DFT results

Crystal & Symmetry & Functional & Remark & TiTaGe2Si2–WTaGe2Si2 mixing energy (F222 endmembers as reference) [meV/atom] \\
\hline
orthorhombic TiWTa2Ge4Si4 & C222, orthorhombic & r2SCAN+rVV10 & doubtful: it includes the strain energy of another functional's geometry & -0.597 \\